{"formula": "wurtzite AlN", "case": "nitrogen–scandium complex (N_i–Sc_Al), charge +1, Cs symmetry", "xc": "HSE06 at r2SCAN's lattice", "d(N–N) at the defect [Å]": 1.248}
{"formula": "gas-phase H2S activation by Rh(CH2CHCH2)(CO)2 through oxidative addition to yield RhH(CH2CHCH2)(SH)(CO)2", "xc": "transition-state theory with Eckart tunneling on ωB97M-V//ωB97X-D3(BJ)", "remark": "this method missed its lab check on rates; may be far slower at low pressure", "log₁₀ of the rate coefficient in cm³ molecule⁻¹ s⁻¹ at 100 °C in the high-pressure limit": -22.8, "log₁₀ of the rate coefficient in cm³ molecule⁻¹ s⁻¹ at 200 °C in the high-pressure limit": -20.9, "log₁₀ of the rate coefficient in cm³ molecule⁻¹ s⁻¹ at 300 °C in the high-pressure limit": -19.6, "log₁₀ of the rate coefficient in cm³ molecule⁻¹ s⁻¹ at 400 °C in the high-pressure limit": -18.6}
{"formula": "non-crystalline In-Zn oxide of metal composition In:Zn = 1:2", "case": "Zn atom (bonded to 4 O; 2.52 Å from the defect) at interstitial H (charge -1; as a hydroxyl; nearest metals Zn at 2.3 Å, Zn at 2.5 Å, In at 2.6 Å, In at 2.6 Å and In at 2.8 Å)", "xc": "r2SCAN", "remark": "such values missed their lab check; a learned potential made the glass; it may ionize in a larger cell; metals trap two of the electrons, and in HSE06 such forms are almost never as stable as charge +1; includes a lasting rearrangement of the glass", "⁶⁷Zn NQCC (C_Q) [MHz]": -19.0, "electric field gradient asymmetry parameter": 0.40}
{"formula": "OH- and NH-covered beta-phase Si3N4(0001) (6.0 and 6.0 per nm², respectively)", "case": "C atom (in C16H40N4Ta, which has no bond to the surface; bonded to 3 H and C; one of 9 alike) of reacted Ta(NtBu)(NEt2)3 (turned into C16H40N4Ta (with H from the slab, with no bond to the surface)), coverage 0.67 per nm²", "xc": "PBEsol ΔSCF on r2SCAN+rVV10 geometries", "remark": "its lab check passed, but had no case like this; the surface is metastable, as it has a lower form; other products may be lower", "binding energy E_b of the carbon 1s level with respect to the vacuum level of the surface without adsorbates (calibrated to one measured line) [eV]": 290.81}
{"formula": "thermal (non-plasma) ALD of MoSi2 on the Mo/Si-terminated tetragonal MoSi2(110) surface, MoO2Cl2 first, then SiH3CH3", "case": "doses: 10 Pa for 2 s then 100 Pa for 10 s, with 5 s purges", "xc": "a mean-field microkinetic model on optB88-vdW//rev-vdW-DF2 (worse than guessing on published processes)", "remark": "this model missed its lab check; saturation is unsure, as dense layers rebuild the surface; no growth of MoSi2, with solid C favoured; that may be false, as this functional puts deposition too far uphill; a gap in growth may be false, as a full layer can jam in the model", "net growth per cycle (GPC) of Mo at 300 °C [atoms/nm²]": 0.00, "net growth per cycle (GPC) of Si at 300 °C [atoms/nm²]": 0.00}
{"formula": "cubic GaP", "case": "substitutional rhenium on the gallium site, in its lowest form at each charge", "xc": "DD-r2SCAN", "remark": "not checked against measurements", "transition level ε(0/−1) measured from the VBM [eV]": 1.87, "pressure coefficient of the (0/-1) transition level relative to the valence band maximum [meV/GPa]": -1, "pressure coefficient of E_C − ε(0/-1) [meV/GPa]": -17}
{"formula": "rock salt MgO", "case": "substitutional zirconium on the magnesium site, charge 0, spin 1, about D4h symmetry, nucleus: Zr with 6 O at 2.21 to 2.28 Å, part of the defect and with the most spin", "xc": "PBEsol on HSE06 geometries", "remark": "a mean over unlike nuclei or directions", "site spin magnetisation (Voronoi-cell integration) [electrons]": 1.122}
{"formula": "β-Ga2O3", "case": "magnesium–carbon complex (Mg_Ga–C_O), charge +2, spin 1/2, on the O site with 3 Ga at a mean 1.91 Å and the Ga site with 6 O at a mean 2.00 Å, about C1 symmetry, nucleus: Ga with 3 O at 1.81 to 1.86 Å and 1 C at 2.01 Å, 2.01 Å from the atom with the most spin", "xc": "r2SCAN on HSE06 geometries", "nuclear quadrupole coupling constant (NQCC) of gallium-69 [MHz]": -35.2, "site spin magnetisation (Voronoi-cell integration) [electrons]": 0.013}